Calculated properties

Compound, Symmetry, System, Method, Remark, Result
CuSe2O5, "C2/c, #15", -, r2SCAN+rVV10, -, calculated band gap 1.54 eV
YCo12B6, R-3m, -, DFT (r2SCAN), -, mean coefficient of linear thermal expansion at 100 K 4.2 ppm/°C; mean coefficient of linear thermal expansion at 200 K 7.6 ppm/°C; mean coefficient of linear thermal expansion at room temperature 9.2 ppm/°C; mean coefficient of linear thermal expansion at 400 K 10.0 ppm/°C; mean coefficient of linear thermal expansion at 500 K 10.5 ppm/°C; mean coefficient of linear thermal expansion at 700 K 11.0 ppm/°C
MgCd2S3, "Imm2, #44", -, DFT (r2SCAN), signs depend on the cell's orientation, piezoelectric strain constant d15 -10.5 pC/N; piezoelectric strain constant d24 11.1 pC/N; piezoelectric strain constant d31 -5.9 pC/N; piezoelectric strain constant d32 5.3 pC/N; piezoelectric strain constant d33 0.6 pC/N
CrAu4, I4/m, "Cr 2p core level, reference: chromium, in space group 229", DFT (r2SCAN), -, binding energy with respect to E_F 572.79 eV; core-level shift -1.47 eV; core-level shift in the initial-state approximation -2.03 eV; screening contribution to the core-level shift 0.56 eV